Calculated properties

When Be2 Ge1 La2 Si1 (No. 187) is calculated with r²SCAN, the ρ is 5.29 g/cm³, the energy relative to competing phases is 9 meV per atom, the atomisation energy per atom is 4.65 eV per atom and the DOS(EF) is 0.48 per eV per atom. When Cr1 Li2 O10 Si4 (No. 2) is calculated with r2SCAN+U+rVV10, the ρ is 2.89 g/cm³ and the energy relative to competing phases is 59 meV per atom. When In2TeSe5 (P21212) is calculated with r2SCAN+rVV10, the ρ is 5.13 g/cm³, the energy relative to competing phases is 144 meV per atom and the atomisation energy per atom is 2.95 eV per atom. When Ag1 Fe2 Pd1 (No. 123) is calculated with r²SCAN, the ρ is 9.51 g/cm³, the energy relative to competing phases is 112 meV per atom, the atomisation energy per atom is 4.03 eV per atom and the DOS(EF) is 0.59 per eV per atom. When Al1 Fe1 Mn1 Nb1 (No. 216) is calculated with r²SCAN, the ρ is 6.60 g/cm³, the energy relative to competing phases is 41 meV per atom, the atomisation energy per atom is 4.68 eV per atom and the DOS(EF) is 0.28 per eV per atom. When S2 Se4 V3 (No. 187) is calculated with r2SCAN+rVV10, the ρ is 4.89 g/cm³, the energy relative to competing phases is 47 meV per atom, the atomisation energy per atom is 4.43 eV per atom and the DOS(EF) is 0.07 per eV per atom. We ran r²SCAN on Pt1 Sc1 (No. 63) and found that its ρ is 10.72 g/cm³, its atomisation energy per atom is 6.14 eV per atom and its DOS(EF) is 0.714 per eV per atom. When Si2Sb2Te (P-3m1) (no spin) is calculated with r2SCAN+rVV10, the ρ is 5.19 g/cm³, the atomisation energy per atom is 3.52 eV per atom and the DOS(EF) is 0.096 per eV per atom. When Ag2 In1 O6 Sb1 (No. 1) is calculated with r2SCAN+rVV10, the ρ is 6.91 g/cm³, the energy relative to competing phases is 111 meV per atom and the atomisation energy per atom is 3.93 eV per atom. When scheelite-type HfGeO₄ is calculated with r²SCAN, the ρ is 8.44 g/cm³, the energy relative to competing phases is -18 meV per atom and the atomisation energy per atom is 6.43 eV per atom. Measurements on Bi2Se3 (R-3m) find a cohesive energy of 2.62 eV per atom (heats of formation). Measurements on Bi2Se3 (hexagonal, R-3m) find a density of 7.5 g/cm³ (298 K). We ran r2SCAN+rVV10 on orthorhombic Bi2Se3 (Pnma) (no spin) and found that its ρ is 7.65 g/cm³ and its atomisation energy per atom is 3.07 eV per atom. When Li3NiPd12B2 (Cm) is calculated with r²SCAN, the ρ is 9.09 g/cm³, the energy relative to competing phases is 24 meV per atom, the atomisation energy per atom is 4.25 eV per atom and the DOS(EF) is 0.41 per eV per atom. We ran r²SCAN on C3 Ca1 Mn4 (No. 123) and found that its ρ is 5.38 g/cm³, its energy relative to competing phases is 175 meV per atom, its atomisation energy per atom is 4.70 eV per atom and its DOS(EF) is 0.39 per eV per atom. We ran r²SCAN on Bi2 Se1 Y2 Zr1 (No. 194) and found that its ρ is 7.72 g/cm³, its energy relative to competing phases is 133 meV per atom, its atomisation energy per atom is 4.64 eV per atom and its DOS(EF) is 0.38 per eV per atom. Experimentally, Si1 U3 (ε, body-centred tetragonal, I4/mcm) has a density of 15.58 g/cm³ (theoretical density). We ran r²SCAN on Si1 U3 (No. 12) and found that its ρ is 16.17 g/cm³, its energy relative to competing phases is 56 meV per atom, its atomisation energy per atom is 5.47 eV per atom and its DOS(EF) is 1.68 per eV per atom. When Mg1 Mn1 O2 (No. 141) is calculated with r2SCAN+U, the ρ is 4.54 g/cm³. We ran r²SCAN on In3 O4 (No. 15) and found that its ρ is 7.04 g/cm³, its energy relative to competing phases is 46 meV per atom and its atomisation energy per atom is 4.37 eV per atom. We ran r²SCAN on Ga2TiO2 (P2/m) and found that its ρ is 4.90 g/cm³, its energy relative to competing phases is 71 meV per atom, its atomisation energy per atom is 5.13 eV per atom and its DOS(EF) is 0.30 per eV per atom. When Ag5 Bi1 S3 Se1 (No. 4) is calculated with r2SCAN+rVV10, the ρ is 7.42 g/cm³, the energy relative to competing phases is 20 meV per atom and the atomisation energy per atom is 3.21 eV per atom. We ran r²SCAN on B2 Cu1 Ta2 (No. 65) and found that its ρ is 13.08 g/cm³, its energy relative to competing phases is 128 meV per atom, its atomisation energy per atom is 7.02 eV per atom and its DOS(EF) is 0.26 per eV per atom. When RaBa2HfO5 (P4mm) is calculated with r²SCAN, the ρ is 7.65 g/cm³ and the atomisation energy per atom is 6.11 eV per atom. When O5 Ru1 Si1 (No. 1) is calculated with r2SCAN+rVV10, the ρ is 4.01 g/cm³, the energy relative to competing phases is 101 meV per atom, the atomisation energy per atom is 5.43 eV per atom and the DOS(EF) is 0.23 per eV per atom. We ran r²SCAN on Ge2 N7 Ti4 (No. 166) and found that its ρ is 5.26 g/cm³, its atomisation energy per atom is 5.85 eV per atom and its DOS(EF) is 0.249 per eV per atom. When B1 Pd2 Sc1 (No. 180) is calculated with r²SCAN, the ρ is 7.50 g/cm³, the energy relative to competing phases is 151 meV per atom, the atomisation energy per atom is 5.27 eV per atom and the DOS(EF) is 0.19 per eV per atom. Measurements on Ni1 O1 (Fm-3m) find a density of 6.67 g/cm³ (slightly nickel-deficient) and a cohesive energy of 4.8 eV per atom. When Ni1 O1 (No. 225) is calculated with r2SCAN+rVV10, the ρ is 6.93 g/cm³ and the atomisation energy per atom is 5.08 eV per atom. When Co3 Ru1 Sc2 (No. 166) (NSP calculation) is calculated with r²SCAN, the ρ is 7.37 g/cm³, the atomisation energy per atom is 4.95 eV per atom and the DOS(EF) is 1.166 per eV per atom. We ran r²SCAN on Nb2Fe (P42/mnm) and found that its ρ is 8.37 g/cm³, its atomisation energy per atom is 5.83 eV per atom and its DOS(EF) is 0.974 per eV per atom. When W5Si2 (R-3m) is calculated with r²SCAN, the ρ is 15.42 g/cm³, the energy relative to competing phases is 329 meV per atom, the atomisation energy per atom is 6.83 eV per atom and the DOS(EF) is 0.57 per eV per atom. When As4 Co1 Ni3 Sc1 (No. 14) is calculated with r2SCAN+rVV10, the ρ is 7.29 g/cm³, the energy relative to competing phases is 60 meV per atom, the atomisation energy per atom is 4.55 eV per atom and the DOS(EF) is 0.37 per eV per atom. When Bi4 O5 S1 (No. 4) is calculated with r2SCAN+rVV10, the ρ is 8.83 g/cm³, the energy relative to competing phases is 82 meV per atom and the atomisation energy per atom is 3.90 eV per atom. We ran r²SCAN on F6 Mg1 Si1 (No. 148) and found that its ρ is 3.08 g/cm³, its energy relative to competing phases is -60 meV per atom and its atomisation energy per atom is 5.07 eV per atom. When RuO3 (R-3c) is calculated with r²SCAN, the ρ is 5.65 g/cm³, the energy relative to competing phases is 134 meV per atom, the atomisation energy per atom is 4.48 eV per atom and the DOS(EF) is 0.44 per eV per atom.